| compound | functional | remark | barrier height from the separately adsorbed reactants [eV] |
|---|---|---|---|
| *RhCl(CO)2 + *Al → *Rh(CO)2 + *AlCl on Rh(111) | optB88-vdW//rev-vdW-DF2 | the same calculation in rev-vdW-DF2 missed its lab check; the saddle is only one stage's, and another may be higher; DFT didn't follow the whole path | 0.19 |
| reaction of Ru(OH)* with H* forming Ru* and H2O* on Ru(10-15) | rev-vdW-DF2 | this method missed its lab check; the saddle is only one stage's, and another may be higher; DFT didn't follow the whole path | 1.41 |